{"formula": "InSe2", "sg": "P2_1/c, monoclinic", "xc": "derived from AMSET without the carriers' screening of phonons (r2SCAN's bands fitted to HSE06's, with spin-orbit coupling), and from the phonons' Boltzmann equation (r2SCAN+rVV10)", "n-type zT_max at 600 K with κ_lat extrapolated from 300 K": 0.34}
{"formula": "chalcopyrite LiGaTe2", "sg": "I-42d", "xc": "derived from AMSET without the carriers' screening of phonons (r2SCAN's bands fitted to HSE06's, with spin-orbit coupling), and from the phonons' Boltzmann equation (r2SCAN)", "n-type zT_max at 600 K with κ_lat extrapolated from 300 K": 0.261}
{"formula": "SrIn2P2", "sg": "P63/mmc", "xc": "derived from AMSET without the carriers' screening of phonons (r2SCAN's bands fitted to HSE06's, with spin-orbit coupling), and from the phonons' Boltzmann equation (r2SCAN)", "n-type zT_max at 600 K with κ_lat extrapolated from 300 K": 0.326}
{"formula": "brownmillerite Sr2In2O5", "xc": "derived from AMSET without the carriers' screening of phonons (r2SCAN's bands fitted to HSE06's, with spin-orbit coupling), and from the phonons' Boltzmann equation (r2SCAN)", "n-type zT_max at 600 K with κ_lat extrapolated from 300 K": 0.066}
{"formula": "ordered LiIn0.5Al0.5Se2", "sg": "I-4, tetragonal", "xc": "derived from AMSET without the carriers' screening of phonons (r2SCAN's bands fitted to HSE06's, with spin-orbit coupling), and from the phonons' Boltzmann equation (r2SCAN+rVV10)", "n-type zT_max at 600 K with κ_lat extrapolated from 300 K": 0.053}
{"formula": "CsSb2S4", "sg": "P-1, triclinic", "xc": "derived from AMSET without the carriers' screening of phonons (r2SCAN's bands fitted to HSE06's, with spin-orbit coupling), and from the phonons' Boltzmann equation (r2SCAN+rVV10)", "n-type zT_max at 600 K with κ_lat extrapolated from 300 K": 0.303}
{"formula": "chalcopyrite magnesium silicon arsenide", "sg": "I-42d, tetragonal", "xc": "derived from AMSET without the carriers' screening of phonons (r2SCAN's bands fitted to HSE06's, with spin-orbit coupling), and from the phonons' Boltzmann equation (r2SCAN+rVV10)", "n-type zT_max at 600 K with κ_lat extrapolated from 300 K": 0.073}
{"formula": "monoclinic digallium trisulfide", "xc": "derived from AMSET without the carriers' screening of phonons (r2SCAN's bands fitted to HSE06's, with spin-orbit coupling), and from the phonons' Boltzmann equation (r2SCAN)", "n-type zT_max at 600 K with κ_lat extrapolated from 300 K": 0.046}
{"formula": "CuAlTe2", "sg": "I-42d", "xc": "derived from AMSET without the carriers' screening of phonons (r2SCAN's bands fitted to HSE06's, with spin-orbit coupling), and from the phonons' Boltzmann equation (r2SCAN+rVV10)", "n-type zT_max at 600 K with κ_lat extrapolated from 300 K": 0.514}
{"formula": "CuGaSeS", "sg": "Cc", "case": "temperature: 300", "xc": "derived from AMSET without the carriers' screening of phonons (r2SCAN's bands fitted to HSE06's, with spin-orbit coupling), and from the phonons' Boltzmann equation (r2SCAN)", "n-type zT_max at 600 K with κ_lat extrapolated from 300 K": 0.109}
{"formula": "BiSb3Te6", "sg": "R3m, rhombohedral", "xc": "derived from AMSET without the carriers' screening of phonons (r2SCAN's bands fitted to HSE06's, with spin-orbit coupling), and from the phonons' Boltzmann equation (r2SCAN+rVV10)", "n-type zT_max at 600 K with κ_lat extrapolated from 300 K": 0.469}
{"formula": "ordered Mg0.5Cd0.5Se0.5S0.5", "sg": "Pna2_1, orthorhombic", "case": "temperature: 600, bands: hse06, carriers: electrons, doping: 19", "xc": "derived from AMSET without the carriers' screening of phonons (r2SCAN's bands fitted to HSE06's, with spin-orbit coupling), and from the phonons' Boltzmann equation (r2SCAN)", "n-type zT_max at 600 K with κ_lat extrapolated from 300 K": 0.069}
{"formula": "BaIn2Te2S2", "sg": "Cccm, orthorhombic", "xc": "derived from AMSET without the carriers' screening of phonons (r2SCAN's bands fitted to HSE06's, with spin-orbit coupling), and from the phonons' Boltzmann equation (r2SCAN)", "n-type zT_max at 600 K with κ_lat extrapolated from 300 K": 0.465}
{"formula": "CuMg2AlSe4", "sg": "I-42m, tetragonal", "xc": "derived from AMSET without the carriers' screening of phonons (r2SCAN's bands fitted to HSE06's, with spin-orbit coupling), and from the phonons' Boltzmann equation (r2SCAN+rVV10)", "n-type zT_max at 600 K with κ_lat extrapolated from 300 K": 0.092}
{"formula": "BiGeTe3", "sg": "R-3, rhombohedral", "case": "temperature: 600, bands: hse06, carriers: electrons, doping: 19", "xc": "derived from AMSET without the carriers' screening of phonons (r2SCAN's bands fitted to HSE06's, with spin-orbit coupling), and from the phonons' Boltzmann equation (r2SCAN+rVV10)", "n-type zT_max at 600 K with κ_lat extrapolated from 300 K": 0.225}
{"formula": "CaAg2GeS4", "sg": "P-42m", "xc": "derived from AMSET without the carriers' screening of phonons (r2SCAN's bands fitted to HSE06's, with spin-orbit coupling), and from the phonons' Boltzmann equation (r2SCAN)", "n-type zT_max at 600 K with κ_lat extrapolated from 300 K": 0.653}
{"formula": "AgZn2AlSe4", "sg": "I-42m, tetragonal", "xc": "derived from AMSET without the carriers' screening of phonons (r2SCAN's bands fitted to HSE06's, with spin-orbit coupling), and from the phonons' Boltzmann equation (r2SCAN+rVV10)", "n-type zT_max at 600 K with κ_lat extrapolated from 300 K": 0.181}
{"formula": "Ag2CdSiSeS3", "sg": "Cm, monoclinic", "xc": "derived from AMSET without the carriers' screening of phonons (r2SCAN's bands fitted to HSE06's, with spin-orbit coupling), and from the phonons' Boltzmann equation (r2SCAN)", "n-type zT_max at 600 K with κ_lat extrapolated from 300 K": 0.54}
{"formula": "Mg2GaPN4", "sg": "Pc, monoclinic", "case": "temperature: 300", "xc": "derived from AMSET without the carriers' screening of phonons (r2SCAN's bands fitted to HSE06's, with spin-orbit coupling), and from the phonons' Boltzmann equation (r2SCAN)", "n-type zT_max at 600 K with κ_lat extrapolated from 300 K": 0.0083}
{"formula": "BaLaCuTe3", "sg": "Pnma, orthorhombic", "xc": "derived from AMSET without the carriers' screening of phonons (r2SCAN's bands fitted to HSE06's, with spin-orbit coupling), and from the phonons' Boltzmann equation (r2SCAN)", "n-type zT_max at 600 K with κ_lat extrapolated from 300 K": 0.325}
{"formula": "barium zinc tungstate", "sg": "Fm-3m, cubic", "xc": "derived from AMSET without the carriers' screening of phonons (r2SCAN's bands fitted to HSE06's, with spin-orbit coupling), and from the phonons' Boltzmann equation (r2SCAN+U)", "n-type zT_max at 600 K with κ_lat extrapolated from 300 K": 0.0875}
{"formula": "Ca2AsI", "sg": "R-3m, rhombohedral", "xc": "derived from AMSET without the carriers' screening of phonons (r2SCAN's bands fitted to HSE06's, with spin-orbit coupling), and from the phonons' Boltzmann equation (r2SCAN)", "n-type zT_max at 600 K with κ_lat extrapolated from 300 K": 0.398}
{"formula": "In2Te2S", "sg": "Cc, monoclinic", "case": "temperature: 300", "xc": "derived from AMSET without the carriers' screening of phonons (r2SCAN's bands fitted to HSE06's, with spin-orbit coupling), and from the phonons' Boltzmann equation (r2SCAN+rVV10)", "n-type zT_max at 600 K with κ_lat extrapolated from 300 K": 0.203}
{"formula": "HgZn2Se3", "sg": "Imm2, orthorhombic", "case": "temperature: 300", "xc": "derived from AMSET without the carriers' screening of phonons (r2SCAN's bands fitted to HSE06's, with spin-orbit coupling), and from the phonons' Boltzmann equation (r2SCAN+rVV10)", "n-type zT_max at 600 K with κ_lat extrapolated from 300 K": 0.205}